DFT results

amorphous Si3N4 with 4.3 NH2 and 4.3 NH per nm², reaction N-H* + MoCl5 → N-MoCl4* + HCl at a full inhibitor layer of CF3C2H4SH (bound by CF3C2H4SH + NH2* → C3H4SF3* + NH3; 3.4 per nm²), 1.16 nm² cell, gas at 10 Pa by transition-state theory on rev-vdW-DF2//r2SCAN+rVV10 (remark: not checked against measurements; from a constrained structure, not a true saddle; its edge-sharing tetrahedra may be unusually reactive; one patch of a glass that a learned potential made; the separated products may be too high; the slab has a lower form; with estimated vibrations) => log10 of the net turnover frequency in s⁻¹ at 250 °C, neglecting competing reactions -10.1, log10 of the net turnover frequency in s⁻¹ at 400 °C, neglecting competing reactions -8.3, log10 of the net turnover frequency in s⁻¹ at 550 °C, neglecting competing reactions -7.1